Simulation summary

- low-density amorphous structure of InGaZnO₄ at 5.53 grams per cubic centimetre, O atom (bonded to 4 In; 3.21 Å from the defect) at an O vacancy holding two H (charge 0; as two H on metals; the missing O was bonded to 2 In, 1 Ga and 1 Zn; nearest metals Ga at 1.7 Å, Zn at 2.1 Å, In at 2.5 Å, In at 2.8 Å and Ga at 2.9 Å): DFT (r2SCAN) (remark: such values missed their lab check; a learned potential made the glass) oxygen-17 quadrupolar coupling C_Q 2.79 MHz, η_Q 0.51